When CO-precovered Mo(110) (10.7 CO per nm²) with adsorbed N2O (1.12 nm² surface supercell) is calculated with rev-vdW-DF2 (remark: an adsorbed state may be short-lived), the shortest adsorbate-to-substrate N–Mo bond distance is 2.02 Å, the shortest adsorbate-to-substrate O–Mo bond distance is 2.05 Å, the N–N bond length in the adsorbate is 1.31 Å and the adsorbate N–O bond length is 1.51 Å.